Computed values

HSE06 gives the Si₂N dangling-bond center near the Si(001)–Si3N4 interface after F addition (at a depth of 4.4 Å in amorphous Si3N4 from interface 1) (remark: one site in one model; the site was built around H, so may be tight; a lower structure may be missing; not checked against measurements) a binding energy (positive if bound) relative to interstitial F 4.5 Å into the amorphous Si3N4 (Fermi level at the VBM of Si) of -0.32 eV, a binding energy (positive if bound) relative to interstitial F 4.5 Å into the amorphous Si3N4 (Fermi level at mid-gap of Si) of -1.44 eV and a binding energy (positive if bound) relative to interstitial F 4.5 Å into the amorphous Si3N4 (Fermi level at the CBM of Si) of -2.57 eV.